Calculated properties

rev-vdW-DF2 on r2SCAN+rVV10 geometries gives a single He atom on a pristine freestanding hexagonal SiO2 bilayer (remark: r2SCAN+rVV10 missed its lab check on the few such cases measured) an adsorption energy (in its physisorption well, negative if bound) of -0.027 eV and an energy relative to the free gas (in its well within the opening) of -0.043 eV. RPBE on r2SCAN geometries predicts that the I1-type BSF on (0001) in hexagonal rhenium (space group P63/mmc) (3% tensile strain normal to the plane, including the work done against the constant normal stress) (remark: not checked against measurements) has a fault energy of 53.5 mJ/m². rev-vdW-DF2 predicts that one P atom filling a monovacancy 1.2 Å beneath the Rh(110) surface (P displaced from the lattice site after relaxation) has a height of P above the clean surface's top atoms of 0.33 Å, a displacement of P from the lattice site of 1.53 Å, a distance from P to the nearest Rh of 2.27 Å, a Bader charge of P of 0.17 e and a largest displacement of a host atom of 0.10 Å. HSE06-D3(BJ)//r2SCAN+rVV10 predicts that the reaction Ge2H6(g) → Ge2H5* + H* (dissociative adsorption; Ge2H5 goes to the Ge atom and H to the Si atom) at neighbouring atoms of two dimers in one row (bare Si and bare Ge) on unpassivated, adsorbate-free Si(001) surface, 2×1 (cell cross-section 2.36 nm² parallel to the surface) (remark: r2SCAN+rVV10 missed its lab check on barriers) has an activation barrier (from the adsorbed state) of 0.41 eV, a transition-state energy (relative to the separated reactants) of -0.48 eV, a reverse barrier of 1.74 eV and an overall barrier (largest rise from any state to a later one) of 0.41 eV. r2SCAN+rVV10 on rescaled rev-vdW-DF2 geometries gives Al-terminated θ-CuAl2(001) with one Cu atom 3.5 Å below the surface replaced by W (remark: the same calculation in rev-vdW-DF2 missed its lab check on pure metals) a substitution energy (W taken from solid W, Cu returned to solid Cu) of 2.20 eV. r²SCAN gives the tetragonal (P42/nmc) phase of Hf0.75Zr0.25O2 doped with La on 12.5% of cation sites, with 3.12% of the O sites vacant for charge compensation (relaxed lattice parameters and positions (zero stress), one Hf21Zr7La4O62 SQS, no configurational averaging) (remark: the same calculation in r2SCAN+rVV10 missed its lab check; the tetragonal cell is distorted, and is tetragonal only on average; nearer to cubic than to tetragonal) a mean static permittivity (at fixed strain) of 34.0, a lowest principal static permittivity (at fixed strain) of 29.1, a middle principal static permittivity (at fixed strain) of 29.4 and a highest principal static permittivity (at fixed strain) of 43.6. PBEsol gives Lu3NiGa5 (space group P-62m) (r2SCAN structure) a product ρλ of resistivity and mean free path (constant mean free path, along a) of 26.8 ×10⁻¹⁶ Ω m², a product ρλ of resistivity and mean free path (constant mean free path, along c) of 24.7 ×10⁻¹⁶ Ω m² and a product ρλ of resistivity and mean free path (constant mean free path, from the conductivity's mean over directions) of 26.0 ×10⁻¹⁶ Ω m². HSE06 predicts that O on C's site in a stack of monoclinic HfO2(001) between Ti3AlC(001) electrodes (2.1 Å inside the electrode from interface 1, at a site bonded to 6 Ti, 7.5×10¹³ per cm²) (remark: one site in one model; run without spin; only its sign was checked against measurements) has a shift of the electron barrier (positive if the effective work function rises) of 0.02 eV. PBEsol on r2SCAN+rVV10 geometries gives substitutional Si on the Hf site at the 90° head-to-tail (011) domain wall of orthorhombic Pca2_1 Hf0.5Zr0.5O2 (a twin that exchanges b and c, by the operation (a,c,b), cations ordered in planes that alternate along a, charge 0, defect at (0, 0, 0) of the non-polar parent's cell, one defect per 75 Å² of wall) (remark: not checked against measurements; the wall slides freely from some places; the wall is held partway through a step, so it depends on the defects' spacing) a binding energy to the wall (positive if they attract) of 0.409 eV. PBE0-D3(BJ)/SMD//B3LYP-D4 gives the aqueous cleavage of the Si-N bond of Si(NHSiH3)2F-NHSiH3 (a cluster model of silicon nitride) by HO2⁻ (keeping its O-O bond) (3 additional explicit H₂O, etchant at 1 mol L⁻¹, associative reaction path) (remark: this method missed its lab check; the change with temperature is unreliable; ωB97M-V's Si-N barriers are far below those from measured etch rates) a log10 of the Eyring rate per bond in s⁻¹ (80 °C, 1 mol/L of etchant) of 6.1. r2SCAN on HSE06 geometries gives interstitial nitrogen in sapphire (aluminium oxide) (charge +1, spin 1, about C1 symmetry, nucleus: Al with 5 O at 1.78 to 2.00 Å and 1 N at 1.90 Å, 1.9 Å from the atom with the most spin) (remark: a lower, rearranged state exists; the ground state is unsure) a net spin on the atom (in its Voronoi cell) of 0.029 electrons. rev-vdW-DF2 predicts that tin substituting for boron next to an adsorbed hydrogen atom in suspended monolayer h-BN (remark: depends on the cell's size; not checked against measurements) has a binding energy (positive if they attract) (between neutral defects) of 4.11 eV. scalar-relativistic MP2 gives a pair of neutral Cu and In atoms in vacuum (lowest state found, referenced to the free atoms) (remark: not checked against measurements; less sure, as one determinant describes the pair poorly) an interaction energy (1 Å apart) of 161.0 eV and an interaction energy (1.1 Å apart) of 101.5 eV. RPBE predicts that adsorption structure of NH3 on unterminated cubic TaN(100), distorted (coverage 0.65 × 10¹⁴ cm⁻², molecular state) (remark: the same calculation in r2SCAN+rVV10 missed its lab check; the thin slab distorts; the surface is metastable, as it has a lower form) has an adsorption energy (negative if bound) of -0.78 eV. ωB97M-V//ωB97X-D3(BJ) predicts that the gas-phase dissociative electron attachment e⁻ + RhCp(N2) → RhCp⁻ + N2 (remark: not checked against measurements; a ground state's spin is unsure) has a thermochemical threshold energy at 0 K of 0.13 eV. RPBE//rev-vdW-DF2 gives NiI adsorbed on Ni-terminated δ-Ni2Si(100) (axes b < a < c) (remark: the same calculation in rev-vdW-DF2 missed its lab check) a formation energy (against Ni(s), HI(g) and H2(g)) of -1.75 eV.